formula; case; functional; remark; result
clean (100)-oriented TiN surface; "reaction MoCl5 → MoCl4* + Cl* at a full inhibitor layer of benzoic acid (bound by PhCOOH → C7H5O2* + ½ H2; 5.6 per nm²), less one molecule per cell,, lateral cell area 1.78 nm², under 10 Pa of gas"; transition-state theory on optB88-vdW//r2SCAN+rVV10; "not checked against measurements; each molecule is taken to wait as the bound ion; from a constrained structure, not a true saddle; the adsorbed precursor is ionized, so this holds only at about one per cell; the top may be a constrained point on the way into the layer; with estimated vibrations"; "Arrhenius activation energy of the surface reaction starting from the adsorbed state at 400 °C 3.32 eV; log10 of the first-order rate constant for reaction of the adsorbed species, in s⁻¹, at 400 °C -13.7"
(-111) facet of monoclinic HfO2 bearing 2.3 terminal and 6.9 bridging chlorine atoms per square nanometer; reaction Cl* + MoO2Cl2 → MoO2Cl3* (bound by one of its O in the place of that Cl), lateral cell area 1.31 nm², under 10 Pa of gas; transition-state theory on optB88-vdW//r2SCAN+rVV10; "r2SCAN+rVV10 missed its lab check on sticking probabilities; includes the strain of a crowded layer"; "Arrhenius activation energy of the surface reaction starting from the adsorbed state at 250 °C 0.66 eV; log10 of the first-order rate constant for reaction of the adsorbed species, in s⁻¹, at 250 °C 5.1; log10 of the rate constant of the reverse reaction in s⁻¹ at 250 °C 6.0; log₁₀ of the forward reaction rate per surface site (s⁻¹) at 250 °C, back reaction ignored -3.3"
Ru(0001) surface with a full monolayer of hydrogen adsorbed at fcc sites; "reaction RuCp2 → C10H9Ru* + H* (by C-H scission; RuCp2 = bis(cyclopentadienyl)ruthenium), lateral cell area 1.01 nm², under 10 Pa of gas"; transition-state theory on rev-vdW-DF2//r2SCAN+rVV10; "this method missed its lab check on sticking probabilities; another reaction may be faster"; "Arrhenius activation energy of the surface reaction starting from the adsorbed state at 250 °C 1.31 eV; log10 of the first-order rate constant for reaction of the adsorbed species, in s⁻¹, at 250 °C -0.3; log10 of the rate constant of the reverse reaction in s⁻¹ at 250 °C 11.6; base-10 logarithm of the reactive sticking coefficient, 250 °C -12.3"
methylated amorphous SiO2 (a model of SiOCH), with 2.8 Si-CH3 and 1.4 OH per nm², carrying the product of O-H* + CoCp2 → O-Co(C5H5)* + CpH; reaction Co(C5H5)* + H2 → CoH* + CpH, 1.45 nm² cell, gas at 10 Pa; transition-state theory on ωB97M-V//r2SCAN+rVV10; "not checked against measurements; a spin crossing wasn't calculated; one patch of a glass that a learned potential made; the precursor's own reaction is doubtful; the slab may have a lower form"; "Arrhenius activation energy of the surface reaction starting from the adsorbed state at 250 °C 0.96 eV; log10 of the first-order rate constant for reaction of the adsorbed species, in s⁻¹, at 250 °C 2.8; log10 of the rate constant of the reverse reaction in s⁻¹ at 250 °C 10.1; log₁₀ of the forward reaction rate per surface site (s⁻¹) at 250 °C, back reaction ignored -10.9"
O-precovered W(110) (θ = 0.5 ML, threefold hollows, 2×1 structure); "reaction HfCl4 → HfCl3* + Cl* at a full inhibitor layer of (dimethylamino)trimethylsilane (bound by SiMe3(NMe2) → SiC3H9* + C2H6N*; 1.2 per nm²), less one molecule per cell,, lateral cell area 1.70 nm², under 10 Pa of gas"; transition-state theory on optB88-vdW//r2SCAN+rVV10; "not checked against measurements; with estimated vibrations"; "Arrhenius activation energy of the surface reaction starting from the adsorbed state at 250 °C 0.04 eV; log10 of the first-order rate constant for reaction of the adsorbed species, in s⁻¹, at 250 °C 12.7; log10 of the rate constant of the reverse reaction in s⁻¹ at 250 °C 13.0; log₁₀ of the forward reaction rate per surface site (s⁻¹) at 250 °C, back reaction ignored 4.1"
clean Cu(111); "reaction [C6H6N]* + Ru(acac)2(CO)2 → acac* + [C6H6N]Ru(acac)(CO)2 (Ru(acac)2(CO)2 = bis(acetylacetonato)dicarbonylruthenium) at a full inhibitor layer of aniline (bound by aniline → C6H6N* + ½ H2; 5.4 per nm²), less one molecule per cell,, lateral cell area 1.48 nm², under 10 Pa of gas"; transition-state theory on r2SCAN+rVV10; "not checked against measurements; a surface atom is drawn up, over an unknown barrier; an inhibitor lifts off the surface, over an unknown barrier; from a constrained structure, not a true saddle; with estimated vibrations"; "Arrhenius activation energy of the surface reaction starting from the adsorbed state at 250 °C 3.11 eV; log10 of the frequency factor for reaction of the adsorbed molecule in s⁻¹ at 250 °C 12.8; log10 of the first-order rate constant for reaction of the adsorbed species, in s⁻¹, at 250 °C -17.2; base-10 logarithm of the reactive sticking coefficient, 250 °C -31.6"